Computed values

r2SCAN+rVV10 gives the reaction Zr(tfac)3* + F* → Zr vacancy + ZrF(tfac)3(g) (tfac = trifluoroacetylacetonate) at a top Zr atom (originally bonded to 6 F) on β-ZrF4(100) slab (cell area 1.54 nm²) (remark: not checked against measurements; a state may be metastable; crowded by its periodic images) an E_des of the etch product of 4.06 eV.

r2SCAN+rVV10//rev-vdW-DF2 predicts that a SiH4 adsorbate on Si-terminated Mo3Si(110) bearing 7.4 Br atoms nm⁻² (A = 1.35 nm²) (remark: the same calculation in rev-vdW-DF2 missed its lab check on clean surfaces; it binds differently on the clean surface) has a ΔΔE_ads vs. clean surface (positive = weaker binding) of 1.33 eV.

r²SCAN gives Co substituting for Al at the coincidence interface of Al-terminated θ-CuAl2(001) with Ti(0001) (substitutional solute, most open Al site, 1.08 nm² of interface per solute atom, 3:15 commensurate surface cells, in-plane rotation 15°, titanium strained 0.1% and -3.6%) (remark: not checked against measurements; an idealized interface, with no sites tried inside the Ti; the partner has distorted; may depend strongly on the coverage; the host has moments that may be an artifact; the interface was relaxed in a higher electronic state; the solute relaxes over 1 Å off that site) a ΔE_seg from a substitutional site in bulk CuAl2 (negative = attractive) of -0.46 eV.

LAK on r2SCAN geometries predicts that an O atom (bonded to 1 In and 2 Ga; 2.60 Å from the defect) at an O vacancy (charge +2; the missing O was bonded to 3 Ga; nearest metals Ga at 2.0 Å, Ga at 2.1 Å, Ga at 2.2 Å, In at 3.2 Å and Ga at 3.7 Å) in amorphous oxide of In and Ga in the atomic ratio 1:2 (remark: such values missed their lab check; a learned potential made the glass; includes a lasting rearrangement of the glass) has an oxygen-17 quadrupolar coupling C_Q of 5.16 MHz.